First-principles data

* free-standing (011) slab of polar orthorhombic (Pca21) HfO2 with 8 cation layers, P ∥ c, OH⁻(ads) on the P+ face and H⁺(ads) on the P− face, 2 of each per 37 Å² cell: one-shot HSE06 on r2SCAN+rVV10 orbitals and geometries (remark: not checked against measurements; it may have no barrier to the lower form; sensitive to the arrangement of H; only metastable; the k-mesh can miss a band edge) E_vac − E_CBM(bulk) at the positive polar face 0.63 eV, χ (bulk CBM, P⁻ surface) -0.08 eV
* unsupported 8-cation-layer Hf0.5Zr0.5O2 (001) slab cleaved from the tetragonal P42/nmc phase, hkl relative to a 3.6 Å × 3.6 Å × 5.2 Å cell, alternating Hf and Zr cation planes, unpassivated: HSE06 on r2SCAN+rVV10 geometries (remark: not checked against measurements; the k-mesh can miss a band edge) mean electron affinity χ of the two faces, referenced to the bulk conduction band minimum 3.04 eV
* free-standing (111) slab of polar orthorhombic (Pca21) ZrO2 with 4 cation layers, polar axis: c, supercell: 1×2, negative-to-positive face transfer: 1 O²⁻ per 92 Å²: r2SCAN+rVV10 (remark: not checked against measurements; the k-mesh can miss a band edge) E_vac − E_CBM(bulk) at the positive polar face 2.98 eV, χ (bulk CBM, P⁻ surface) 2.75 eV